{"formula": "hydroxylated (1̄11) surface of monoclinic ZrO₂, with 4.5 bridging OH groups per nm²", "case": "tetrakis(ethylmethylamido)hafnium adsorbed, 1.33 nm² cell", "xc": "transition-state theory on HSE06-D3(BJ)//r²SCAN+rVV10", "remark": "not checked against measurements; includes a rearrangement of the surface", "Arrhenius activation energy of molecular desorption (250 °C) [eV]": 2.45, "log10 of the rate constant of molecular desorption in s⁻¹ (150 °C)": -4.5, "log10 of the rate constant of molecular desorption in s⁻¹ (250 °C)": 1.1, "log10 of the rate constant of molecular desorption in s⁻¹ (350 °C)": 4.9, "log10 of the rate constant of molecular desorption in s⁻¹ (450 °C)": 7.6}
{"formula": "scission of the Si-N bond of Si(OH)₃-NHSi(OH)₃ (a Si3N4 model cluster) by OH⁻ in aqueous solution", "case": "3 further explicit waters, etchant at 1 mol/L, associative path", "xc": "PBE0-D3(BJ)/SMD//B3LYP-D4", "remark": "this method missed its lab check; the change with temperature is unreliable; ωB97M-V's Si-N barriers are far below those from measured etch rates", "log10 of the Eyring rate per bond in s⁻¹ (80 °C, 1 mol/L of etchant)": 5.1}